Calculated properties

formula & space group & case & theory & remark & cleavage energy [J/m²] \\
\hline
rhombohedral CdSnS$_2$ (cadmium tin sulfide) & R3m & isolated sheet, 1 layer & r2SCAN+D3(BJ) & - & 0.3 \\
trigonal germanium(IV) selenide & P$\bar{3}$m1 & isolated sheet, 4 layers & PBE+D3(BJ) & - & 0.4 \\
hexagonal gallium monosulfide & P$\bar{6}$m2 & isolated sheet, 1 layer & PBE+D3(BJ) & - & 0.3 \\
CdCl2 & R-3m & sheet, 2 layers & PBE+D3(BJ) & - & 0.2 \\
trigonal ordered GaTe$_{0.5}$Se$_{0.5}$ & P$\bar{3}$m1 & isolated sheet, 2 layers & PET-OMAD-S+D3(BJ) (machine-learned potential) & - & 0.6 \\
trigonal vanadium(IV) selenide & P$\bar{3}$m1 & isolated sheet, 4 layers & PBE+D3(BJ) & not the ground state & 0.6 \\
rhombohedral ordered In$_{0.5}$Ga$_{0.5}$Se & R3m & isolated sheet, 3 layers & PBE+D3(BJ) & - & 0.3 \\
monoclinic MoReS$_4$ (molybdenum rhenium sulfide) & Cm & isolated sheet, 1 layer & PBE+D3(BJ) & - & 0.6 \\
GeSb2S2Te2 & R3m & sheet, 1 layer & rVV10 & - & 0.7 \\
3R-MoS2 & R3m & sheet, 2 layers & PBE+D3(BJ) & - & 0.5 \\
α-stannous selenide & Pnma & isolated sheet, 3 layers & rev-vdW-DF2 & - & 0.5 \\
Janus PtSSe & P3m1 & isolated sheet, 1 layer & optB88-vdW & - & 0.5 \\